When monoclinic SrCaHf$_{3}$O$_{8}$ (#8) is calculated with r2SCAN, the highest zone-centre vibration of the computed cell is 661.4 cm⁻¹ and the energy of mixing from Ca2Hf3O8 and Sr2Hf3O8 in the C2/m structure is 4.573 meV/atom.

When monoclinic CdZn$_{3}$SeS$_{2}$Te (#8) is calculated with r2SCAN, the highest zone-centre vibration of the computed cell is 285.8 cm⁻¹ and the energy of mixing from CdZn3S3Te and CdZn3Se3Te in the Cm structure is 5.818 meV/atom.